## Br1 Cl3 Cs2 I2 Pb2 in Amm2
DFT-r2SCAN results
min. optical phonon freq. at Γ (imag. as negative): 12.48 cm^-1

## CrB-type ScSi in Cmcm, at 7.5 GPa
DFT-HSE06 results
remark: without LO-TO splitting
highest phonon wavenumber at q = 0 (without LO–TO splitting): 440 cm^-1

## Hf1 Pd1 Rh2 in P4/mmm
DFT-r2SCAN results
density of electronic states g(E) within roughly 0.2 eV on either side of the Fermi level: 0.875 states/eV per atom
average Fermi velocity: 3.909 10⁵ m/s
directionally averaged bare plasma frequency: 5.434 eV
Drude ħω_p (ab-plane component): 5.543 eV
intraband plasma energy for polarisation parallel to the c axis: 5.210 eV
direction-averaged resistivity scaling figure of merit (ρ$_{0λ}$): 8.349 10⁻¹⁶ Ω m²

## Al5 Rh1 Ti2 in Cmmm
DFT-r2SCAN results
resistivity ρ at 300 K: 22.3 micro-ohm cm

## Al2 As2 Ga3 N3 in R3m
PET-OMAD-S (machine-learned potential) results
ΔE$_{f}$: -0.38 eV/atom

## Al2 As1 Ga2 N3 in Cm
DFT (LDA) results
atomic volume: 13.2 A^3/atom

## Be1 Mg1 O2 in Pmc2$_{1}$
mBEEF results
atomic volume: 9.1 A^3/atom

## Pd1 Sn1 in P6$_{3}$/mmc, constrained to the AuSn lattice
DFT-PBEsol results
remark: without LO-TO splitting
highest phonon wavenumber at q = 0 (without LO–TO splitting): 187 cm^-1

## SnPbAuI7 in P1
DD-r²SCANH results
theoretical lowest direct band-gap energy E$_{dir}$: 1.631 eV

## Au1 In2 Ni1 in R3m, constrained to the NiAuAg$_{2}$ lattice
DFT-PBEsol results
remark: without LO-TO splitting
highest phonon wavenumber at q = 0 (without LO–TO splitting): 288 cm^-1

## W2Ge3 in I4/mmm
DFT-HSE06 results
density of electronic states g(E) within roughly 0.2 eV on either side of the Fermi level: 0.369 states/eV per atom

## K1 O2 Rb1 in C2/c
DFT-r2SCAN results
mass per unit volume: 3.173 g/cm^3
⟨d$_{NN}$⟩: 2.109 Å
a-axis length: 6.906 Å
lattice constant b: 7.150 Å
c: 6.654 Å
β (conventional cell): 94.07 deg